Calculated properties

Mg<sub>5</sub>ZnO<sub>6</sub>(110) in #115 (film thickness 11.9 Å) was studied in DFT-LDA, where its ionization potential equals 5.22 eV. Within AM05, the neutral Ti vacancy (V<sub>Ti</sub>) in BaCa<sub>2</sub>Ti<sub>2</sub>H<sub>14</sub> in #139 (relative to the pure elements, supercell of 38 atoms) (remark: doubtful: it includes the strain energy of another functional's geometry) is found to have an E<sub>f</sub> of 5.06 eV. W<sub>6</sub>Mo(010) in #69 (film thickness 8.9 Å) was studied in r2SCAN meta-GGA, where its vacuum work function equals 4.86 eV. ZrNi<sub>5</sub>As in #123 was studied in optB88-vdW, where its density of states within about 0.4 eV of the Fermi energy equals 0.429 states/eV per atom. PbSn5Se2S4 in C2 was studied in r2SCAN meta-GGA, where its formation energy equals -0.44 eV per atom. Within r2SCAN meta-GGA, the neutral Ir vacancy (Vac<sub>Ir</sub>) (next to 12 Ir) in VIr<sub>7</sub> in #225 (cell size N<sub>atoms</sub> = 32) is found to have an average nearest-neighbor outward relaxation at the defect site of -0.001 Å and a largest displacement magnitude among host-lattice atoms of 0.008 Å. An isolated sheet of Sc<sub>2</sub>Bi<sub>2</sub>Sb<sub>2</sub>Te<sub>9</sub> in #8 (2 ML) was studied in HSE03, where its CBM effective mass equals 0.61 mₑ. Within HSE06 hybrid DFT, CsSrBr<sub>3</sub>(11-20) in #161 (film thickness 8.4 Å) is found to have an electron affinity of 1.93 eV. FeCo<sub>3</sub>(100) in #139 (film thickness 3.5 Å) was studied in DFT (PBEsol), where its density of states within about 0.2 eV of the Fermi energy equals 1.245 states/eV per atom, its electron spin polarization in an energy window around E<sub>F</sub> equals -65.83 % and its largest local spin magnetic moment μ<sub>spin</sub> equals 2.854 μ_B. Within r²SCAN+SOC, TaNb<sub>5</sub>Ru<sub>6</sub>(010) in #71 (film thickness 10.3 Å) is found to have a calculated band-gap energy of 0.00 eV. Within PET-OMat-S (machine-learned potential), Tl2MnBr4Cl2 in I4/mmm (remark: doubtful: the cell and its end members may not have kept one structure) is found to have a ΔH<sub>mix</sub> relative to Tl<sub>2</sub>MnBr<sub>6</sub> (Fm-3m) and Tl<sub>2</sub>MnCl<sub>6</sub> (Fm-3m) of -1.314 meV/atom. Within DFT (PBEsol), the (100) surface of Sr2Pt2Al3 in C2/m (9.7 Å film) is found to have a γ<sub>surf</sub> of 1.11 J/m2. Within BEEF-vdW, LiTiTe<sub>2</sub>(10-10) in #164 (film thickness 10.1 Å) is found to have a net magnetic moment μ of 0.25 μB per atom. Within SevenNet-0 (machine-learned potential), Zn substituting for In in InTe in Fm-3m (1 in 16) is found to have a substitutional energy of 0.26 eV. Ag<sub>3</sub>SiTe<sub>4</sub> in #31 was studied in r2SCAN meta-GGA, where its atomic volume equals 30.4 Å³ per atom. Hf<sub>2</sub>Fe<sub>2</sub>IrRhAl<sub>2</sub> in #115 was studied in N12, where its atomic volume equals 14.1 Å³ per atom.